DFT (r2SCAN) gives MgSn5 (C2/m) a plasma frequency of 8.23 eV, a rms Fermi velocity of 11.7 ×10⁵ m/s, a resistivity times mean free path of 8.94 ×10⁻¹⁶ Ω m², a lowest plasma frequency of 7.05 eV, a highest plasma frequency of 8.90 eV and a resistivity times mean free path along best axis of 7.88 ×10⁻¹⁶ Ω m².